Q: What does r2SCAN + SOC give for Ca2MgAs2 (Cmc21)?
A: The band gap E_g including spin-orbit coupling (r2SCAN) is 1.54 eV.

Q: What does r2SCAN + SOC give for lanthanum aluminate (P-1, #2)?
A: The band gap E_g including spin-orbit coupling (r2SCAN) is 4.94 eV.
When LaAlO3 (amorphous) is measured, the band gap is 5.6 eV.

Q: What does r2SCAN + SOC give for Ba2ScAlSe5 (Cmc2_1, #36)?
A: The band gap E_g including spin-orbit coupling (r2SCAN) is 1.77 eV.

Task: estimate the r2SCAN + SOC result for calcium zinc oxysulfide (Pnma, #62).
Answer: band gap E_g including spin-orbit coupling (r2SCAN) 3.24 eV
Measurements on CaZnOS (hexagonal, P63mc) find a band gap of 3.7 eV.

Task: estimate the r2SCAN + SOC result for C14H17NO2 (P21).
Answer: band gap E_g including spin-orbit coupling (r2SCAN) 4.46 eV

Q: What does r2SCAN + SOC give for RaSeS2 (P-421m)?
A: The band gap E_g including spin-orbit coupling (r2SCAN) is 1.61 eV.

Task: estimate the r2SCAN + SOC result for C9H13CuN4S4 (P-1, #2).
Answer: band gap E_g including spin-orbit coupling (r2SCAN) 0.83 eV

Q: What does r2SCAN + SOC give for Ca(HF)(AsF6)2 (P2_1/c, #14)?
A: The band gap E_g including spin-orbit coupling (r2SCAN) is 6.44 eV.

Q: What does r2SCAN + SOC give for Rb2Mg(SeO3)2 (R-3m, #166)?
A: The band gap E_g including spin-orbit coupling (r2SCAN) is 5.15 eV.

Q: What does r2SCAN + SOC give for LiAg5Cl6 (C2/m, #12)?
A: The band gap E_g including spin-orbit coupling (r2SCAN) is 1.75 eV.

Q: What does r2SCAN + SOC give for KLiSn2Cl6 (P1, #1)?
A: The band gap E_g including spin-orbit coupling (r2SCAN) is 3.42 eV.

Task: estimate the r2SCAN + SOC result for BaGeSiS4 (P2_1/m, #11).
Answer: band gap E_g including spin-orbit coupling (r2SCAN) 2.79 eV

Q: What does r2SCAN + SOC give for Na2ThF6 (P321, #150)?
A: The band gap E_g including spin-orbit coupling (r2SCAN) is 7.20 eV.

Q: What does r2SCAN + SOC give for Na2UO4 (Pccn)?
A: The band gap E_g including spin-orbit coupling (r2SCAN) is 1.83 eV.

Task: estimate the r2SCAN + SOC result for KS2 (I-42d).
Answer: band gap E_g including spin-orbit coupling (r2SCAN) 2.30 eV

Task: estimate the r2SCAN + SOC result for α-Cu7PSe6.
Answer: band gap E_g including spin-orbit coupling (r2SCAN) 0.22 eV

Task: estimate the r2SCAN + SOC result for Y4Ge3S12 (R3c, #161).
Answer: band gap E_g including spin-orbit coupling (r2SCAN) 2.33 eV

Task: estimate the r2SCAN + SOC result for CsSrVSe4 (P2_1/m, #11).
Answer: band gap E_g including spin-orbit coupling (r2SCAN) 1.22 eV

Task: estimate the r2SCAN + SOC result for SrLaAuSeS2 (Cmcm, #63).
Answer: band gap E_g including spin-orbit coupling (r2SCAN) 1.91 eV

Task: estimate the r2SCAN + SOC result for LaC6N9 (Cmcm).
Answer: band gap E_g including spin-orbit coupling (r2SCAN) 4.11 eV

Q: What does r2SCAN + SOC give for C8H5ClO3 (P2_1/c, #14)?
A: The band gap E_g including spin-orbit coupling (r2SCAN) is 2.45 eV.

Task: estimate the r2SCAN + SOC result for BeC4O4·4H2O (Cmcm).
Answer: band gap E_g including spin-orbit coupling (r2SCAN) 3.46 eV

Q: What does r2SCAN + SOC give for KTlBeBr4 (P2_1/m, #11)?
A: The band gap E_g including spin-orbit coupling (r2SCAN) is 4.20 eV.

Q: What does r2SCAN + SOC give for Zn2PtO4 (Imma)?
A: The band gap E_g including spin-orbit coupling (r2SCAN) is 1.09 eV.

Q: What does r2SCAN + SOC give for Na2GeOS2 (Cmc2_1, #36)?
A: The band gap E_g including spin-orbit coupling (r2SCAN) is 3.03 eV.

Q: What does r2SCAN + SOC give for PbHfGe2O7 (C2, #5)?
A: The band gap E_g including spin-orbit coupling (r2SCAN) is 3.71 eV.

Task: estimate the r2SCAN + SOC result for BiCuS2 (R-3m, #166).
Answer: band gap E_g including spin-orbit coupling (r2SCAN) 0.55 eV
Measurements on BiCuS2 (Pnma) find a band gap of 1.65 eV (approximate value).

Task: estimate the r2SCAN + SOC result for CaMgP2Se6 (R3).
Answer: band gap E_g including spin-orbit coupling (r2SCAN) 2.46 eV

Q: What does r2SCAN + SOC give for LiNbBr6 (R-3, #148)?
A: The band gap E_g including spin-orbit coupling (r2SCAN) is 1.35 eV.

Task: estimate the r2SCAN + SOC result for RbTl2IF2 (P2_1/m, #11).
Answer: band gap E_g including spin-orbit coupling (r2SCAN) 2.96 eV

Q: What does r2SCAN + SOC give for MgMoPoO6 (P2_12_12, #18)?
A: The band gap E_g including spin-orbit coupling (r2SCAN) is 3.13 eV.

Task: estimate the r2SCAN + SOC result for Fr2AuAsCl6 (Fm-3m, #225).
Answer: band gap E_g including spin-orbit coupling (r2SCAN) 0.14 eV